Calculated properties

Within r2SCAN+rVV10, RhCo2Cu2Al (Imm2) (remark: doubtful: the average over energy may be far from the value at the Fermi level itself, and can even change the other way) is found to have a density of electronic states g(E) within roughly 0.2 eV on either side of the Fermi level of 0.697 states/eV per atom. Within HSE06, MgHgS₂ (Cm, #8) (-2% biaxial strain in the (001) plane) is found to have a V/N of 23.9 Å³/atom.